Simulation summary

1. Nb1 Pt4 Se8 Te2 (space group P3m1), at a pressure of 1 GPa: HSE06+D3(BJ) density of states within about 0.4 eV of the Fermi level 0.266 states/eV per atom
2. RuCoCu2Al6 (space group P3m1): DFT (PBEsol) density of states within about 0.2 eV of the Fermi level 0.349 states/eV per atom
3. C3 Mo4 Ta2 (space group C2/m), under biaxial strain of -2.4% in the (001) plane, other dimensions fixed: DFT (PBEsol) density of states within about 0.2 eV of the Fermi level 0.404 states/eV per atom, energy relative to the unstrained cell 32.64 meV/atom, mean in-plane stress, positive in tension -17.54 GPa
4. Ni3AgSb2Bi (space group Cm), -0.75% uniaxial strain along [001]: DFT (PBEsol) volume 17.7 Å³ per atom
5. WMo2VO8 (space group P2/m): DFT (PBEsol) density of states within about 0.4 eV of the Fermi level 0.451 states/eV per atom
6. Al4 Gd1 Ge2 Pt1 (space group R-3m): SevenNet-l3i5 (machine-learned potential) shear modulus (Hill average) 25.93 GPa, Young's modulus (Hill average) 71.07 GPa, elastic constant C11 129.6 GPa, elastic constant C12 77.51 GPa, elastic constant C13 71.50 GPa, elastic constant C33 123.0 GPa
7. C5H5Br5 (space group P21/c), at a pressure of 8 GPa: rVV10 lowest optical phonon at the zone centre (negative if imaginary) 50.51 cm⁻¹
8. ordered MoTe1.25S0.75 (space group Cm), +1.5% shear deformation between [001] and [010]: DD-r2SCANH computed band gap 0.99 eV
9. C6H3F5O3Se (space group P-1), at a pressure of 1.5 GPa: r2SCAN+D3(BJ) lowest optical phonon at the zone centre (negative if imaginary) 19.84 cm⁻¹
10. Ba3Al2In4 (space group C2/m), on the lattice of Sr3Al2In4: DFT (PBEsol) density of states within about 0.2 eV of the Fermi level 0.498 states/eV per atom
11. chalcopyrite CuAlSe2, uniaxial strain ∥ [001]: -1%: HSE06 hybrid DFT mean transverse strain 0.410 %
12. Pb1 S3 Zr1 (space group Pm-3m): TPSS (remark: doubtful) electron effective mass 0.26 electron masses
13. ordered Ba0.75Ca0.25Se (space group P4/mmm): DFT-LDA shear modulus (Hill average) 25.86 GPa, Young's modulus (Hill average) 65.27 GPa, elastic constant C11 77.85 GPa, elastic constant C12 44.16 GPa, elastic constant C13 14.48 GPa
14. NiCu2 (space group P-3m1): LAK formation energy 0.06 eV per atom
15. ordered Al0.25In0.5Ga0.25P0.75Sb0.25 (space group Pm), under biaxial strain of +1.6% in the (001) plane, other dimensions fixed: HSE06 hybrid DFT mean distance to the nearest neighbour 2.469 Å, shortest distance from P to its first shell of neighbours 2.384 Å, longest distance from P to its first shell of neighbours 2.681 Å
16. Cl4 F2 Sn1 Tl2 (space group C2/m), biaxial ε∥ = +2%, (001) plane: RS-DDH computed band gap 4.98 eV
17. C6H4BClF3NO2 (space group C2/c): DFT-LDA (remark: doubtful) electron effective mass 5.99 electron masses
18. CaLaLiIn (space group P4/nmm): r2SCAN meta-GGA density of states within about 0.4 eV of the Fermi level 0.786 states/eV per atom, energy relative to the F-43m order 38.35 meV/atom
19. Ca1 Cr1 Rh2 (space group P4/mmm): r2SCAN+SOC density of states within about 0.2 eV of the Fermi level 0.678 states/eV per atom, largest spin moment on one atom 2.857 μB, largest orbital moment on one atom, in size 0.031 μB
20. In1 Pt2 U1 (space group I4/mmm): HISS magnetic moment 0.00 μB per atom
21. As4GeS8 (space group F-43m), at 4.5 GPa: LAK volume 21.7 Å³ per atom
22. B2 Co3 Fe1 (space group Fmm2): RPA@PBEsol (remark: doubtful: it includes the strain energy of another functional's geometry) formation energy -0.19 eV per atom
23. In3 Mg1 (space group Pm-3m): DFT-LDA volume 22.6 Å³ per atom
24. ordered Zr0.75Ti0.25Sb (space group P3m1): r2SCAN+SOC density of states within about 0.4 eV of the Fermi level 0.556 states/eV per atom